With r²SCAN, we obtain for Sc3S2 (space group R-3m) an average Sc Bader charge of 1.09 e and an average S Bader charge of -1.63 e. With r²SCAN, we obtain for CoYLa (space group Cm) an elastic tensor component C46 of -0.2 GPa. With r2SCAN+rVV10, we obtain for C3H12BN (space group R3m) a splitting of the top two valence bands of 0.00 eV. Calculations on Ba2LaGaS5 (space group P-1) with r2SCAN+rVV10 yield a G of 20.7 GPa, an elastic modulus (E) of 52.9 GPa, a lateral contraction ratio ν of 0.28, a volumetric mass density of 4.33 g/cm^3, an incompressibility K of 39.4 GPa and an AU of 0.45.